DFT results

amorphous InGaZnO4 quenched at 3 K/ps, O atom (neighbours Zn at 1.91 Å (which has 4 O), In at 2.07 Å (5 O), In at 2.07 Å (6 O); 2.41 Å from the defect) at interstitial H (charge 0; as H on metal; nearest metals Zn at 1.7 Å, Zn at 1.7 Å, Ga at 2.8 Å, In at 3.1 Å and In at 3.2 Å) by LAK on r²SCAN geometries (remark: a learned potential made the glass; the structure isn't a minimum in HSE06; this form is never the stable one in HSE06) => s-orbital spin population in the atom's PAW sphere 0.005 electrons, spin-up minus spin-down p occupancy of the atom's PAW sphere 0.156 electrons
amorphous In-Zn oxide (In:Zn = 1:2), O atom (neighbours Zn at 2.05 Å (which has 4 O), In at 2.14 Å (3 O), In at 2.20 Å (6 O), In at 2.36 Å (6 O); 4.83 Å from the defect) at an O vacancy holding one H (charge 0; as H on metal; the missing O was bonded to 4 Zn; nearest metals Zn at 1.7 Å, Zn at 1.8 Å, Zn at 2.3 Å, Zn at 3.2 Å and Zn at 3.4 Å) by HSE06 on r²SCAN geometries (remark: a learned potential made the glass; this form is never the stable one in HSE06) => s-orbital spin population in the atom's PAW sphere 0.006 electrons, spin-up minus spin-down p occupancy of the atom's PAW sphere 0.080 electrons
a-InGaZnO (In:Ga:Zn = 1:4:1), In atom (neighbours O at 2.13, 2.29, 2.31 and 2.32 Å; nearest metal Ga at 3.14 Å; 1.23 Å from the defect) with the most spin in its sphere at an O vacancy (charge +1; the missing O was bonded to 1 In and 2 Ga; nearest metals In at 1.2 Å, Ga at 2.6 Å, Ga at 3.1 Å, Ga at 3.3 Å and Zn at 3.4 Å) by HSE06 on r²SCAN geometries (remark: a learned potential made the glass; this form is never the stable one in HSE06) => s-orbital spin population in the atom's PAW sphere 0.300 electrons, spin-up minus spin-down p occupancy of the atom's PAW sphere 0.079 electrons, d component of the site-projected spin magnetisation (PAW sphere) -0.001 electrons
a-InGaZnO (In:Ga:Zn = 2:3:1), Zn atom (neighbours O at 1.99, 2.01, 2.03 and 2.10 Å; H at 1.86 Å; nearest metal Ga at 2.81 Å; 1.86 Å from the defect) at interstitial H (charge 0; as H on metal; nearest metals Zn at 1.9 Å, Zn at 1.9 Å, In at 2.8 Å, In at 3.0 Å and Ga at 3.2 Å) by HSE06 on r²SCAN geometries (remark: a learned potential made the glass; this form is never the stable one in HSE06) => s-orbital spin population in the atom's PAW sphere -0.006 electrons, spin-up minus spin-down p occupancy of the atom's PAW sphere 0.012 electrons, d component of the site-projected spin magnetisation (PAW sphere) 0.047 electrons
a-In-Zn-O (cation ratio In:Zn = 1:3), O atom (neighbours Zn at 1.97 Å (which has 4 O), Zn at 2.05 Å (4 O), In at 2.15 Å (4 O), In at 2.21 Å (6 O); 3.51 Å from the defect) at an O vacancy (charge +1; the missing O was bonded to 1 In and 3 Zn; nearest metals In at 1.9 Å, Zn at 2.0 Å, Zn at 2.1 Å, Zn at 2.3 Å and Zn at 3.4 Å) by HSE06 on r²SCAN geometries (remark: a learned potential made the glass; it may ionize in a larger cell; this form is never the stable one in HSE06) => s-orbital spin population in the atom's PAW sphere 0.004 electrons, spin-up minus spin-down p occupancy of the atom's PAW sphere 0.034 electrons
amorphous In-Zn oxide (In:Zn = 1:5), Zn atom (neighbours O at 1.92, 1.95 and 1.96 Å; H at 1.72 Å; nearest metal Zn at 2.84 Å; 1.72 Å from the defect) at interstitial H (charge 0; as H on metal; nearest metals Zn at 1.7 Å, Zn at 1.7 Å, Zn at 2.5 Å, Zn at 2.9 Å and Zn at 3.0 Å) by r²SCAN (remark: a learned potential made the glass; the structure isn't a minimum in HSE06; this form is never the stable one in HSE06) => s-orbital spin population in the atom's PAW sphere -0.006 electrons, spin-up minus spin-down p occupancy of the atom's PAW sphere 0.010 electrons, d component of the site-projected spin magnetisation (PAW sphere) 0.046 electrons
a-InGaZnO (In:Ga:Zn = 2:1:2), O atom (neighbours Zn at 1.90 Å (which has 4 O), Zn at 1.94 Å (4 O), In at 2.08 Å (4 O); 3.11 Å from the defect) at an O vacancy (charge +1; the missing O was bonded to 3 In; nearest metals In at 2.1 Å, In at 2.2 Å, In at 2.6 Å, In at 3.3 Å and Zn at 3.5 Å) by HSE06 on r²SCAN geometries (remark: a learned potential made the glass; this form is never the stable one in HSE06) => s-orbital spin population in the atom's PAW sphere 0.006 electrons, spin-up minus spin-down p occupancy of the atom's PAW sphere 0.049 electrons
am-Ga2O3, Ga atom (neighbours O at 1.86, 1.88, 1.89 and 1.92 Å; nearest metal Ga at 2.99 Å; 3.99 Å from the defect) at an O vacancy holding one H (charge 0; as H on metal; the missing O was bonded to 3 Ga; nearest metals Ga at 1.2 Å, Ga at 1.8 Å, Ga at 2.5 Å, Ga at 3.1 Å and Ga at 3.2 Å) by HSE06 on r²SCAN geometries (remark: a learned potential made the glass; this form is never the stable one in HSE06) => s-orbital spin population in the atom's PAW sphere 0.002 electrons, spin-up minus spin-down p occupancy of the atom's PAW sphere 0.002 electrons, d component of the site-projected spin magnetisation (PAW sphere) 0.001 electrons
a-InGaZnO (In:Ga:Zn = 2:1:1), Ga atom (neighbours O at 1.87, 1.89, 1.90 and 1.92 Å; nearest metal In at 3.06 Å; 1.97 Å from the defect) at an O vacancy (charge +1; the missing O was bonded to 1 In, 1 Ga and 1 Zn; nearest metals Zn at 1.7 Å, Ga at 2.0 Å, In at 2.2 Å, Ga at 2.8 Å and Zn at 3.5 Å) by HSE06 on r²SCAN geometries (remark: a learned potential made the glass; it may ionize in a larger cell; this form is never the stable one in HSE06) => s-orbital spin population in the atom's PAW sphere 0.005 electrons, spin-up minus spin-down p occupancy of the atom's PAW sphere 0.009 electrons, d component of the site-projected spin magnetisation (PAW sphere) 0.006 electrons
a-InGaZnO (In:Ga:Zn = 1:3:6), Ga atom (neighbours O at 1.91, 1.92 and 1.93 Å; H at 1.73 Å; nearest metal Zn at 2.61 Å; 1.73 Å from the defect) with the most spin in its sphere at an O vacancy holding one H (charge 0; as H on metal; the missing O was bonded to 2 Ga and 1 Zn; nearest metals Ga at 1.8 Å, Zn at 2.0 Å, Ga at 2.4 Å, Zn at 2.5 Å and Zn at 3.1 Å) by r²SCAN (remark: a learned potential made the glass; it may ionize in a larger cell; this form is never the stable one in HSE06) => s-orbital spin population in the atom's PAW sphere 0.053 electrons, spin-up minus spin-down p occupancy of the atom's PAW sphere 0.076 electrons, d component of the site-projected spin magnetisation (PAW sphere) 0.016 electrons
amorphous Ga-Zn oxide (Ga:Zn = 1:2), O atom (neighbours Ga at 1.86 Å (which has 5 O), Zn at 1.91 Å (4 O), Zn at 1.94 Å (4 O); 2.46 Å from the defect) at interstitial H (charge 0; as H on metal; nearest metals Zn at 1.8 Å, Zn at 1.8 Å, Zn at 2.0 Å, Zn at 2.6 Å and Ga at 2.8 Å) by HSE06 on r²SCAN geometries (remark: a learned potential made the glass; the structure isn't a minimum in HSE06; this form is never the stable one in HSE06) => s-orbital spin population in the atom's PAW sphere 0.002 electrons, spin-up minus spin-down p occupancy of the atom's PAW sphere 0.074 electrons
a-InGaZnO (In:Ga:Zn = 1:2:1), Ga atom (neighbours O at 1.85, 1.86 and 1.92 Å; nearest metal Zn at 2.85 Å; 1.82 Å from the defect) with the most spin in its sphere at an O vacancy (charge +1; the missing O was bonded to 2 Ga and 1 Zn; nearest metals Zn at 1.8 Å, Ga at 1.8 Å, Ga at 2.9 Å, Ga at 3.2 Å and Ga at 3.2 Å) by LAK on r²SCAN geometries (remark: a learned potential made the glass; this form is never the stable one in HSE06) => s-orbital spin population in the atom's PAW sphere 0.116 electrons, spin-up minus spin-down p occupancy of the atom's PAW sphere 0.118 electrons, d component of the site-projected spin magnetisation (PAW sphere) 0.004 electrons
a-InGaZnO (In:Ga:Zn = 1:1:4), O atom (neighbours Zn at 2.05 Å (which has 5 O), Zn at 2.05 Å (4 O), In at 2.15 Å (5 O), In at 2.22 Å (4 O); 2.39 Å from the defect) at an O vacancy (charge +1; the missing O was bonded to 2 In and 2 Zn; nearest metals In at 1.7 Å, Zn at 2.0 Å, Zn at 2.3 Å, Ga at 3.0 Å and In at 3.1 Å) by HSE06 on r²SCAN geometries (remark: a learned potential made the glass; this form is never the stable one in HSE06) => s-orbital spin population in the atom's PAW sphere 0.005 electrons, spin-up minus spin-down p occupancy of the atom's PAW sphere 0.055 electrons
a-InGaZnO (In:Ga:Zn = 5:1:6), In atom (neighbours O at 2.04, 2.05, 2.16, 2.33, 2.40 and 2.56 Å; nearest metal Ga at 2.96 Å; 2.49 Å from the defect) at interstitial H (charge 0; as H on metal; nearest metals Zn at 1.7 Å, In at 2.3 Å, In at 2.5 Å, In at 3.1 Å and Zn at 3.2 Å) by LAK on r²SCAN geometries (remark: a learned potential made the glass; the structure isn't a minimum in HSE06; this form is never the stable one in HSE06) => s-orbital spin population in the atom's PAW sphere -0.003 electrons, spin-up minus spin-down p occupancy of the atom's PAW sphere -0.003 electrons, d component of the site-projected spin magnetisation (PAW sphere) 0.000 electrons
a-In-Ga-O (cation ratio In:Ga = 1:1), O atom (neighbours Ga at 1.88 Å (which has 4 O), In at 2.05 Å (5 O), In at 2.23 Å (6 O); 2.46 Å from the defect) at an O vacancy (charge +1; the missing O was bonded to 1 In and 2 Ga; nearest metals Ga at 1.7 Å, Ga at 2.0 Å, In at 2.3 Å, In at 3.5 Å and In at 3.5 Å) by HSE06 on r²SCAN geometries (remark: a learned potential made the glass; this form is never the stable one in HSE06) => s-orbital spin population in the atom's PAW sphere 0.007 electrons, spin-up minus spin-down p occupancy of the atom's PAW sphere 0.050 electrons
a-InGaZnO (In:Ga:Zn = 1:1:2), Zn atom (neighbours O at 1.87, 1.96, 1.99 and 2.01 Å; nearest metal Zn at 2.90 Å; 2.32 Å from the defect) at an O vacancy (charge +1; the missing O was bonded to 1 In, 1 Ga and 2 Zn; nearest metals In at 1.6 Å, Zn at 2.3 Å, Zn at 2.5 Å, Ga at 2.7 Å and Zn at 3.5 Å) by r²SCAN (remark: a learned potential made the glass; this form is never the stable one in HSE06) => s-orbital spin population in the atom's PAW sphere -0.002 electrons, spin-up minus spin-down p occupancy of the atom's PAW sphere -0.002 electrons, d component of the site-projected spin magnetisation (PAW sphere) 0.007 electrons